DFT results

baddeleyite-type HfO₂, La_Hf-V_O associate, net charge +2, electron spin 1/2, host O site with 3 bonds to Hf averaging 2.08 Å, symmetry close to C1 by PBEsol on HSE06 geometries -> net spin on all the Hf atoms -0.04 electrons, net spin on all the La atoms 0.00 electrons, net spin on all the O atoms 1.04 electrons